First-principles data

formula	space group	method	remark	θ$_{D}$ from elastic constants [K]
Se2O	C2	HSE06+D3	doubtful: it relaxed to a cell whose proportions differ from the given one's by over 8%	180.1